DFT results

Calculations on a neutral Vac_Te center (site 2 of 2) in La8P3SbTe4 [R-3m, no. 166] (32-atom cell) with LDA yield a density of states within about 0.4 eV of the Fermi level of 0.495 states/eV per atom.